Computed values

Rb$_{2}$H$_{4}$SeSI$_{2}$ [Pmm2] by HSE06 (remark: doubtful: it includes the strain energy of another functional's geometry) -> energy of mixing from RbH2SeI and RbH2SI in the Pmma structure -0.220 meV/atom